DFT results

- trigonal Cd4SSeTe2 (P3m1, #156): LDA (remark: doubtful: it includes the strain energy of another functional's geometry) enthalpy of formation -0.43 eV per atom
- orthorhombic BaCu2GeSe4 (I222, #23), biaxial ε∥ = +1.5%, (001) plane: PET-MAD-S 1.6+D3(BJ) (machine-learned potential) (remark: without LO-TO splitting) top zone-centre optical mode 268 cm⁻¹
- tetragonal AgAu2In2Sn (P-4m2, #115), biaxial ε∥ = -0.75%, (001) plane: rMS-RPBEl (remark: doubtful) ΔE vs. the undeformed cell 0.343 meV atom⁻¹
- hexagonal Ba3Ca3O18Sr2Ta4 (P-6, #174): PBEsol CBM effective mass 1.81 m_0
- orthorhombic B2NbTa (Pmc21, #26): PET-OMat-S (machine-learned potential) lowest ω_opt(Γ) (< 0 if imaginary) 155.8 cm⁻¹
- monoclinic Ge3InZn (Cm, #8): HSE06 (remark: without LO-TO splitting) top zone-centre optical mode 241 cm⁻¹
- rhombohedral GaIn3Te6 (R3, #146): PBEsol (remark: without LO-TO splitting) top zone-centre optical mode 156 cm⁻¹
- tetragonal LaMn3Ti2 (P4/mmm, #123): r2SCAN (remark: doubtful) C13 43.72 GPa, C33 112.1 GPa, C44 34.29 GPa, maximum atom-resolved spin moment 3.845 Bohr magnetons, Voigt-Reuss-Hill Poisson ratio ν_VRH 0.239, aggregate compressional wave velocity VP 4.151 km/s
- orthorhombic AuCo2Fe2Ti (Imm2, #44): r2SCAN+rVV10 (remark: doubtful) enthalpy of formation -0.19 eV per atom
- orthorhombic Ca2O3Zn (Pnma, #62): MACE-MPA-0+D3(BJ) (machine-learned potential) enthalpy of formation -2.64 eV per atom
- trigonal CdPb2Sn2Te5 (P3m1, #156): r2SCAN (remark: doubtful) CBM effective mass 0.19 m_0
- monoclinic Ni5Sn (C2/m, #12): PBEsol electronic DOS in a window of about ±0.2 eV centered on the Fermi energy 1.242 states/eV per atom, Voigt–Reuss–Hill shear modulus 71.65 GPa, isotropic Young's modulus in the Voigt–Reuss–Hill (VRH) scheme 192.3 GPa, Voigt-Reuss-Hill Poisson ratio ν_VRH 0.342, aggregate compressional wave velocity VP 5.540 km/s, S-wave velocity of the polycrystalline material 2.716 km/s
- rhombohedral Bi2O8Sr3 (R-3m, #166): r2SCAN ρ 6.120 g cm⁻³, mean nearest-neighbour distance 2.086 angstrom, unit cell dimension a 6.104 angstrom, c 20.41 angstrom, mean bond length between the Bi site and its 4 nearest neighbours 1.986 angstrom
- tetragonal AsGaO2S (P4mm, #99): LDA harmonic mean of the directional hole effective masses 0.533 m_0
- Pb5S4Te (R-3m): PBE0 calculated direct band gap 1.456 eV
- rhombohedral Al3As4In (R3m, #160): GW (G₀W₀@PBEsol) calculated energy band gap 1.47 eV